Simulation summary

Compound & System & Theory & Remark & Result \\
\hline
polar o-phase (Pca21) Hf$_{0.5}$Zr$_{0.5}$O$_2$ (001) film with 6 layers of metal ions and vacuum on both sides & polar axis along c, alternating Hf/Zr layers, uptake of 2 HF per 26 Å² on each face, face polarity labels taken from the as-cut slab & LDA on r2SCAN+rVV10 geometries & not checked against measurements; the film left that phase as it relaxed, and what it became depends on the search; sensitive to the arrangement of H & E$_{vac}$ at the face with positive polarisation charge referenced to E$_{vac}$ at the face with negative polarisation charge 0.00 eV \\
a free-standing (101) film of 8 cation layers cut from polar orthorhombic (Pca21) HfO2 & polar axis c, with 1 × (O replaced by NH) on each face per 36 Å² cell & HSE06 on r2SCAN+rVV10 geometries & not checked against measurements; it may have no barrier to the lower form; sensitive to the arrangement of H; only metastable & E$_{vac}$ at the face with positive polarisation charge referenced to E$_{vac}$ at the face with negative polarisation charge -1.95 eV; Δ(E$_{vac}$ − E$_{VBM}$) relative to the bare film (bulk VBM, mean of the two faces) -0.54 eV \\
a free-standing (101) film of 12 cation layers cut from polar orthorhombic (Pca21) ZrO2 & polar axis c, with 3 H2O taken up on each face and 1 × (H⁺ taken off on the positive face and H⁺ added on the negative face) per 37 Å² cell & r2SCAN on r2SCAN+rVV10 geometries & not checked against measurements; sensitive to the arrangement of H & E$_{vac}$ at the face with positive polarisation charge referenced to E$_{vac}$ at the face with negative polarisation charge 0.14 eV \\